Li2TaNbO6 [No. 146], Li_Nb center | r2SCAN with HSE06 band edges | number of unpaired electrons in the +3 charge state 1 | number of unpaired electrons in the +2 charge state 0.00 | number of unpaired electrons in the +1 charge state 1 | number of unpaired electrons in the 0 charge state 0.00 | number of unpaired electrons in the -4 charge state 0.00
Si2N2O [No. 36], B_Si-O_N associate | PBE0 | pair binding energy (positive = bound) for (B_Si–O_N)[+] formed from B_Si[0] + O_N[+] 0.95 eV | pair binding energy (positive = bound) for (B_Si–O_N)[0] formed from B_Si[-] + O_N[+] 2.01 eV | pair binding energy (positive = bound) for (B_Si–O_N)[2-] formed from B_Si[-] + O_N[-] -0.32 eV
Na2Li(NH2)3 [No. 84], V_Li center | r2SCAN with HSE06 band edges (remark: further charges may be stable) | PL FWHM (300 K, electron capture, initial charge 0) 0.71 eV
Rb2SbB3O8 [No. 14], Si_Sb center, in the growth that favours it most | r2SCAN with HSE06 band edges (remark: further charges may be stable) | formation energy with the Fermi level at midgap 2.22 eV